{"compound": "Cs4BiO3I", "space_group": "P3m1", "method": "r²SCANh", "net spin moment [Bohr magnetons per atom]": 0.0}
{"compound": "PtAu8In", "space_group": "Cmmm", "method": "DFT (r2SCAN)", "net spin moment [Bohr magnetons per atom]": 0.0}
{"compound": "(NS2F2)(AsF6)", "space_group": "P21/m, No. 11", "method": "r²SCAN+D4", "net spin moment [Bohr magnetons per atom]": 0.0}
{"compound": "CuGaSnS4", "space_group": "I-4, No. 82", "method": "DFT (r2SCAN)", "net spin moment [Bohr magnetons per atom]": 0.0}